Simulation summary

With ωB97X-D3(BJ), we obtain for gaseous Fe(C4H6)(CO)2⁻ (doublet, anion of: (butadiene)dicarbonyliron) a zero-point energy of 2.803 eV.